Task: estimate the TM result for NaCl-type LaO ((001) in-plane biaxial strain of -1.5%).
Answer: volume per atom 16.5 Å³/atom

Q: What does DFT (PBEsol) give for tetragonal Hf2Sn (I4/mcm, tetragonal)?
A: The volume per atom is 21.6 Å³/atom.

Task: estimate the r2SCAN+rVV10 result for SnMgSe2 (P63mc) (-0.8% uniaxial strain along [1-100]).
Answer: volume per atom 28.1 Å³/atom

Task: estimate the DFT (r2SCAN) result for monoclinic TaW2Nb (Pm, monoclinic).
Answer: volume per atom 16.8 Å³/atom

Q: What does hybrid DFT (HSE06) give for tetragonal PtZn2Al (P4/mmm, tetragonal)?
A: The volume per atom is 14.4 Å³/atom.

Q: What does DFT (PBEsol) give for tetragonal NaLi2AgI4 (I-42m, tetragonal) (under uniaxial strain of -4.5% in the [110] direction)?
A: The volume per atom is 34.5 Å³/atom.

Q: What does MACE-MPA-0 (machine-learned potential) give for cubic NiAl2 (Fm-3m, cubic)?
A: The volume per atom is 15.2 Å³/atom.

Task: estimate the PET-OMAD-S (machine-learned potential) result for tetragonal Tl2CdSnTe4 (I-42m, tetragonal).
Answer: volume per atom 40.6 Å³/atom